At the harmonic transition-state theory on r2SCAN+rVV10//rev-vdW-DF2 level, the decomposition of surface-bound CFC(O)O to surface-bound CC(O)O and fluorine adatom on Ir(111) (remark: the same calculation in rev-vdW-DF2 missed its lab check on barriers) shows a log10(k<sub>f</sub>/s⁻¹) at 200 °C of 7.2, a log10(k<sub>f</sub>/s⁻¹) at 300 °C of 8.3, a log10(k<sub>f</sub>/s⁻¹) at 400 °C of 9.0 and a log10 k<sub>b</sub> (s⁻¹ per site, unit coverages) at 300 °C of 6.9.
According to r2SCAN+rVV10, a free-standing (110) film of 4 cation layers cut from tetragonal (P42/nmc) ZrO2 (indexed on a 3.6 × 3.6 × 5.2 Å cell, in-plane lattice relaxed, with areas as cut, bare, held to its symmetry) (remark: not checked against measurements; keeps its phase only while its symmetry is held; the k-mesh can miss a band edge) has an average ionization potential of the two surfaces of 7.59 eV, an electron affinity averaged over both surfaces of 4.08 eV and a calculated energy band gap (counting any surface states) of 3.5 eV.
According to GGA-PBEsol, the coincidence interface of Rh(111) with N-terminated wurtzite AlN(000-1) (4:3 lattice match, 30° rotation, strains of -0.1% and -0.1% in AlN) (remark: not checked against measurements; an idealized interface) has a work of separation for cohesive failure in the Rh, leaving its interfacial layer bonded to the other side of 4.78 J m-2.
According to r2SCAN+rVV10, tetraisopropoxohafnium adsorbed on clean (0001) facet of Ru (1.57 nm² of surface per supercell) has a ΔE<sub>ads</sub> for the molecularly adsorbed state (negative = stable) of -3.50 eV.
At the r2SCAN ΔSCF on r2SCAN+rVV10 geometries level, a C atom (in C2H3O2; bonded to 2 O and C) of reacted acetic acid (split into C2H3O2 (on In) and H (on O)) on clean bixbyite In<sub>2</sub>O<sub>3</sub>(111) surface (at a coverage of 0.56/nm²) (remark: not checked against measurements; other products may be lower; less sure, as electrons probably drifted into a level that the hole pulls down) shows a C 1s BE shift (reference: C attached to C and 2 O in AcOH vapor) of -1.35 eV and a ΔBE_final-state(C 1s) vs. C bonded to 2 O and C in AcOH(g) of -2.03 eV.
At the ωB97X-D3(BJ) level, the product complex of the gas-phase reaction Si(CH3)3(N(CH3)2) + Si(OCH3)(OSiH3)3 → Si(CH3)3(OCH3) + Si(OSiH3)3(N(CH3)2) (singlet; second reactant: a molecular model of a methoxy group; surface modeled: silica) shows a ΔS(298 K, 1 bar) relative to separated reactants of -212.1 J/(mol K) and a Σq_Hirshfeld (atoms of reactant 1) of 0.12 e.
According to ωB97M(2)//PBE0-D3(BJ), the gas-phase reaction SiMe3(NEt2) + HF → SiMe3F + HNEt2 (remark: not checked against measurements; the barrier from the reactants' complex may be much higher) has an enthalpy of activation at 298 K (one step, relative to separated reactants) of 14.1 kJ/mol.
According to GGA-PBEsol, a single Rh adatom at an W-substituted A-type step of Rh(111), with every second edge atom replaced by W (remark: the same calculation in r2SCAN+rVV10 missed its lab check on barriers; the added element's arrangement is assumed) has a terrace hopping barrier, upper terrace of 0.272 eV, an E<sub>d</sub> for hopping along the lower side of the step edge of 1.163 eV, an E<sub>hop</sub> for descent over the step (from the upper edge) of 0.465 eV, a step-edge (Ehrlich–Schwoebel) barrier for interlayer hopping, descent saddle minus terrace saddle of -0.610 eV, a step-descent barrier by exchange, from the upper step edge of 0.438 eV and an Ehrlich–Schwoebel barrier for exchange (step-descent saddle energy minus terrace saddle energy) of -0.637 eV.
According to RPBE//r2SCAN+rVV10, the reaction Al(iBu)3 → C12H26Al* + H* (by C-H scission; Al(iBu)3 = triisobutylaluminium) on bare Mo(110) (1.54 nm² cell) (remark: r2SCAN+rVV10 missed its lab check on barriers; a lower path may exist) has an energy barrier with respect to the adsorbed state of 0.57 eV and a saddle-point energy relative to the isolated reactants of 0.51 eV.
At the CCSD(T)//PBE0-D3(BJ) level, the gas-phase reaction TiF(OH)3 → TiF(OH)2 + OH (remark: not checked against measurements) shows a BDE at 298 K of 441.9 kJ/mol.
According to LAK on r2SCAN geometries, an O atom (bonded to 1 In and 3 Zn; 3.93 Å from the defect) at interstitial H (charge +1; as a hydroxyl; nearest metals Ga at 2.5 Å, Zn at 2.5 Å, Zn at 2.7 Å, Ga at 2.8 Å and Ga at 3.0 Å) in InGaZnO<sub>4</sub> (amorphous) (remark: such values missed their lab check; a learned potential made the glass; includes a lasting rearrangement of the glass) has a ¹⁷O quadrupole coupling constant (C_Q) of 3.01 MHz.
At the HSE06-D3(BJ)//r2SCAN+rVV10 with a ωB97M-V cluster correction level, the etch step (*O)2Si(CH3)2 + HF(g) + HF(g) → (*O)2SiF(CH3) + CH4(g) + HF(g) (HF replacing CH3, with a second HF as the proton's relay) on amorphous SiO2 with 4.1 Si-CH3 per nm² (at the Si that starts bonded to O at 1.64, O at 1.65, C at 1.84 and C at 1.85 Å, whose 1.85 Å bond breaks, 1.45 nm² cell) (remark: not checked against measurements; a better way to the gas may need less; may include the release of crowding strain; one patch of a glass that a learned potential made; one site of one small amorphous model) shows an energy required to desorb both gaseous products of 0.51 eV.
According to HSE06-D3(BJ)//r2SCAN+rVV10, the reaction Ge2H6(g) → Ge2H5* + H* (dissociative adsorption; Ge2H5 goes to the Ge atom and H to the Si atom) at the two atoms of one dimer (bare Si and bare Ge) on otherwise H-covered Si(001) with a (2×1) reconstruction (slab model with a 2.36 nm² lateral cell) (remark: r2SCAN+rVV10 missed its lab check on barriers) has an activation energy with respect to the adsorbed reactant of 0.32 eV, an energy of the transition state above the separated reactants of -0.39 eV, a reverse activation energy of 2.21 eV and a max(E<sub>j</sub> − E<sub>i</sub>) over all states i and later states j of the reaction path of 0.32 eV.
At the transition-state theory on r2SCAN+rVV10 level, the reaction Si-CH3 + HCl → Si-Cl + CH4 of one molecule with one Si-CH3 bond in organosilicate glass (SiCOH) with two methyl groups to three Si (modelled as Si27C18O45H54) (at one 1.84 Å bond picked as typical, with the attacked Si bonded to 3 O and 1 C, and the leaving C to 3 H and 1 Si at angles of 111°, 111° and 111° to the bond) (remark: not checked against measurements; the glass is a bond-switching model; no tunnelling or back reaction) shows a log10 prefactor (s⁻¹, incl. ZPE term, 900 °C) of 12.8.
According to HSE06 on r2SCAN geometries, an O atom (bonded to 2 In and 2 Zn; 3.23 Å from the defect) at an O vacancy holding one H (charge +1; as H on metal; the missing O was bonded to 2 In and 1 Zn; nearest metals In at 2.1 Å, In at 2.1 Å, Zn at 2.2 Å, In at 3.2 Å and Zn at 3.2 Å) in amorphous multicomponent oxide with In, Ga and Zn cations in a mole ratio of 5:1:3 (remark: such values missed their lab check; a learned potential made the glass) has a ¹⁷O quadrupole coupling constant (C_Q) of 5.59 MHz.
At the r²SCAN level, an In atom (bonded to 6 O at 2.10 to 2.26 Å) in amorphous multicomponent oxide with In, Ga and Zn cations in a mole ratio of 1:3:2 (defect-free, melt-quenched sample 2) (remark: such values missed their lab check, which had only other elements; a learned potential made the glass) shows a ¹¹⁵In quadrupolar coupling constant C_Q of -156 MHz and a quadrupole asymmetry parameter η of 0.45.
According to r2SCAN on HSE06 geometries, an interstitial hydrogen atom (H<sub>i</sub>) in sinoite (disilicon dinitride oxide) (charge 0, spin 1/2, about Cs symmetry, nucleus: N with 3 Si at 1.72 to 1.73 Å, 2.55 Å from the atom with the most spin, mean of 2 alike) (remark: this charge is never the stable one; in a test radical the isotropic part was over 25% off the all-electron value) has an isotropic hyperfine parameter A<sub>iso</sub> of ¹⁴N of 7.32 MHz and a dipolar hyperfine coupling T of ¹⁴N (A∥ = A<sub>iso</sub> + 2T) of 2.25 MHz.
According to r²SCAN, an interstitial boron atom (B<sub>i</sub>) in wurtzite zinc(II) oxide [P6<sub>3</sub>mc] (in the lowest-energy configuration along its migration path) (remark: not checked against measurements) has a relaxation volume for q = +3, E<sub>F</sub> at the VBM of 27.6 Å3 and a relaxation volume for q = +3, E<sub>F</sub> at the CBM of 32.6 Å3.
At the CCSD(T)//PBE0-D3(BJ) level, the gas-phase reaction AsCl2(OiPr) → AsCl2 + OiPr (remark: not checked against measurements) shows a BDE at 298 K of 322.8 kJ/mol.
At the r²SCAN level, Nb on Hf's site next to a vacancy of O in monoclinic HfO2 [P21/c] (on the O site with 4 Hf neighbours at a mean 2.20 Å, net spin 0 μB at charge +1 and 1 μB at charge 0) (remark: the host also self-traps holes; such values missed their lab check) shows an emission linewidth at 0 K for hole capture by the 0 charge state of 0.48 eV.
At the r2SCAN+rVV10 level, CO on the fully Si–Cl terminated Si(111) surface (0.87 intact molecules per nm²) (remark: not checked against measurements) shows an E<sub>ad</sub> (negative values indicate attraction to the surface) of -0.09 eV.
According to LDA, zinc-doped ZrO<sub>2</sub> in the polar Pca2_1 phase, Zn on 3.12% of cation sites with compensating V_O on 1.56% of O sites ((111) layer biaxially strained by +2%, one Zr<sub>31</sub>ZnO<sub>63</sub> quasirandom cell, no configurational averaging) (remark: not checked against measurements) has a lattice constant a of 5.253 angstrom, a lattice constant b of 5.055 angstrom and a c-axis lattice constant of 5.069 angstrom.
At the B3LYP-D4/C-PCM level, the second transition state in the aqueous cleavage of the Ga-O bond of Ga(OH)F(H2O)-OGa(OH)2(H2O) (a cluster model of Ga2O3) by HF (3 further explicit waters, etchant at 1 mol/L, a path on which the metal first binds the new group; at this point: Ga-O breaks) shows a r(Ga–O_leaving) of 2.881 angstrom and an imag. freq. (abs. value) of 123 cm^-1.
At the PBEsol on rescaled r2SCAN geometries level, a free-standing 1 nm diameter [110] nanowire of Al [Fm-3m] (14 atoms per repeat, 300 K, current along the wire) (remark: not checked against measurements) shows a ballistic conductance at E − E<sub>F</sub> = -0.2 eV of 16.0 G₀, a ballistic conductance at E − E<sub>F</sub> = -0.1 eV of 16.7 G₀, a ballistic conductance at E − E<sub>F</sub> = +0.1 eV of 16.3 G₀ and a ballistic conductance at E − E<sub>F</sub> = +0.2 eV of 17.5 G₀.